Calculated properties

## first transition state in the aqueous cleavage of the Ge-O bond of Ge(GeH3)3-OGeH3 (a cluster model of germanium's native oxide) by H3PO4, 3 further explicit waters, etchant at 1 mol/L, associative path; at this point: Ge-O forms
B3LYP-D4/C-PCM results
internuclear distance of the scissile Ge–O bond to the leaving group: 1.968 angstrom
magnitude of the imaginary wavenumber: 31 1/cm
incipient Ge–O bond length: 3.233 angstrom
bond angle between the attacking and departing groups: 153 deg

## W (space group Im-3m), randomly placed Pd atoms on W sites, 3.0 per 100 lattice sites
PBEsol results
typical Pd–Pd nearest-neighbor distance: 5.34 angstrom
typical separation of Pd from its nearest W neighbour: 2.74 angstrom
typical W–W nearest-neighbor distance: 2.70 angstrom

## In-Zn-O in the amorphous phase (In:Zn at. ratio 1:2), Zn atom (bonded to 4 O; 3.51 Å from the defect) at an O vacancy holding one H (charge -1; as H on metal; the missing O was bonded to 3 In and 2 Zn; nearest metals In at 1.8 Å, Zn at 2.1 Å, In at 2.3 Å, In at 2.8 Å and Zn at 2.9 Å)
r²SCAN results
remark: not checked against measurements; a learned potential made the glass; it may ionize in a larger cell; metals trap two of the electrons, and in HSE06 such forms are almost never as stable as charge +1; without the cell's charged background, about 0.2 eV higher per unit of positive charge; with the core hole its sign may differ
Zn 1s binding energy shift without final-state effects, relative to the Zn average in the defect-free film: -0.05 eV
Zn 1s BE shift (initial state only, same atom, defective minus pristine): 0.14 eV

## otherwise H-passivated Si(001)-(2×1) surface, band of the wag of BH2 bonded to two Si (one mode per cell) at the reacting site after the step BH3(g) → BH2* + H* (at neighbouring atoms of two dimers in one row (bare Si and bare Si)), cell area 2.4 nm²
r2SCAN+rVV10 results
remark: not checked against measurements; the product may have lower forms
IR intensity per cell with the field normal to the surface: 5.8 km/mol

## interstitial hydrogen in amorphous indium silicon oxide (In:Si = 5:1), simulation cell of 155 atoms, sample ID 3, Fermi level at the conduction band bottom, energies vs. ½H2
r²SCAN results
remark: a learned potential made the glass; not checked against measurements; includes a lasting rearrangement of the glass
lowest formation energy over all sites for a hydroxyl next to two trapped electrons at charge -1: -0.27 eV

## baddeleyite-type HfO2, substitutional fluorine on the oxygen site neighboring substitutional indium on the hafnium site, charge -2, on the O site with 3 Hf at 2.04 to 2.14 Å, atom: In with 4 O at 2.13 to 2.70 Å, part of the defect
r2SCAN ΔSCF results
remark: such values missed their lab check, which had only other elements
In 3d BE shift referenced to the indium-on-hafnium defect with charge -1: -0.55 eV
In 3d initial-state CLS vs. In_Hf (q = -1): -0.08 eV
final-state component of the In 3d CLS (vs. In_Hf with q = -1): -0.47 eV

## gas-phase dissociation PtMe3(NH2) → PtMe2(NH2) + CH3
PBE0-D3(BJ)//ωB97X-D3(BJ) results
remark: not checked against measurements
0 K bond dissociation energy: 1.93 eV

## amorphous In-Ga oxide (In:Ga = 1:5), O atom (of a hydroxyl; neighbours Ga at 1.86 Å (which has 5 O), In at 2.26 Å (6 O); H at 0.982 Å; 0.98 Å from the defect) at interstitial H (charge +1; as a hydroxyl; nearest metals Ga at 2.3 Å, Ga at 2.5 Å, Ga at 2.7 Å, In at 2.9 Å and In at 3.1 Å)
HSE06 on r2SCAN geometries results
remark: such values missed their lab check; a learned potential made the glass
¹⁷O NMR quadrupolar coupling parameter C_Q: -5.29 MHz
asymmetry parameter of the nuclear quadrupole interaction: 0.88

## bare, unpassivated amorphous Al2O3, O atom (in CH3O; bonded to C, and to Al of the surface; accepting an H bond from O) of reacted MeOH (split into CH3O (on Al) and H (on O)), at a coverage of 0.90/nm²
HSE06 ΔSCF on r2SCAN+rVV10 geometries results
remark: not checked against measurements; one small patch, and a learned potential made the glass; other products may be lower
O 1s XPS chemical shift referenced to gaseous methanol (O bonded to H and C): -1.86 eV

## Ge(111), with one H on each top Ge atom, etch step (*Ge)SiBr3 + H2O(g) → *GeH + SiBr3(OH)(g) (H2O breaking the last Si-Ge back bond), 1.25 nm² cell
r2SCAN+rVV10 results
remark: its k-points omit Γ, so the gap may be too wide
HOMO level of the slab before the etch step (E_vac = 0): -4.95 eV
position of the slab's lowest empty level prior to reaction, with the vacuum level set to zero: -3.46 eV
highest occupied energy level of the slab relative to vacuum after the reaction step and removal of any gaseous product: -4.69 eV

## wurtzite AlN (space group P6_3mc, hexagonal), substitutional palladium on the aluminum site, 1×10²⁰ cm⁻³ of defects in the -3 charge state, neglecting phonon-carrier scattering
HSE06 (partly with r2SCAN force constants) + T-matrix and Boltzmann transport results
remark: the same calculation in r2SCAN missed its lab check on dopants that give free carriers; from a small supercell, whose images affect the defect strongly; rough, as an atom is too loosely held to be harmonic
average phonon-defect scattering rate at 2 THz due to the mass difference only: 1.4 ns⁻¹
average phonon-defect scattering rate at 3 THz due to the mass difference only: 11 ns⁻¹
average phonon-defect scattering rate at 4 THz due to the mass difference only: 88 ns⁻¹
average phonon-defect scattering rate at 6 THz due to the mass difference only: 170 ns⁻¹
average phonon-defect scattering rate at 8 THz due to the mass difference only: 60 ns⁻¹
average phonon-defect scattering rate at 12 THz due to the mass difference only: 67 ns⁻¹

## aqueous VO(OH)2-OVO(OH)2 + F⁻ reaction (V–O cleavage, V2O5 cluster model), 3 additional explicit water molecules, 1 M etchant, alternative to the lowest pathway found, incoming group binds to the metal first
ωB97M-V/SMD//B3LYP-D4 results
remark: this method missed its lab check; a structure keeps a stray imaginary mode; the metal has fewer neighbors than in many solids, so may react far more easily than its film; the metal may hold too few waters; ωB97M-V's barriers on metals are below measured ones; forms with a further bridge, which can be much lower, were left out
largest free energy barrier at 25 °C measured from the reactants or any preceding minimum: 41.7 kJ mol⁻¹

## stibnite (Sb2S3), interstitial carbon
DD-RSH-CAM results
minimum C–S interatomic distance in charge state +4: 1.68 angstrom
minimum C–S interatomic distance in charge state +2: 1.79 angstrom
minimum C–S interatomic distance in charge state -2: 1.74 angstrom

## Ga7AlAs8 (space group F-43m, cubic), substitutional scandium on the gallium site, ordered-alloy host, Wyckoff position 24g, coordinated by 4 As atoms (mean bond length 2.46 Å)
DD-RSH-CAM results
sole stable charge state: 0.00 e

## TiN (space group Fm-3m), cleavage through a sheet of V on Ti sites in the (100) plane, 2.79 V per nm² or 1 per 4 primitive cells of the plane, neutral cell, cut between atomic planes 2.12 Å apart, with Ti and N outermost on both sides
r²SCAN results
unrelaxed E_sep (opening δ = 2.2 Å): 3.379 J m-2
rigid separation energy in the large-separation limit: 3.669 J m-2

## TS1 of aqueous Si-Si oxidation by ClO⁻ in the Si cluster model SiH(OH)2-SiH3, 3 further explicit waters, etchant at 1 mol/L, multistep oxidation; at this point: Si-O forms
B3LYP-D4/C-PCM results
Si–Si distance to the leaving group: 2.352 angstrom
magnitude of the imaginary wavenumber: 68 1/cm
incipient Si–O bond length: 2.827 angstrom
bond angle between the attacking and departing groups: 75 deg